r2SCAN+rVV10 run on clean GaAs(111)B-2×2, neutral N atom on As's site, 1.66 nm² cell (remark: this method missed its lab check) finished: segregation energy from the fifth atomic layer to an adatom's place (negative if favourable) = 0.54 eV, segregation energy from the fifth atomic layer to the top atomic layer (a site that bears an adatom) (negative if favourable) = 0.07 eV, segregation energy from the fifth atomic layer to the top atomic layer (a threefold site) (negative if favourable) = -0.24 eV, segregation energy from the fifth atomic layer to the third atomic layer (negative if favourable) = -0.47 eV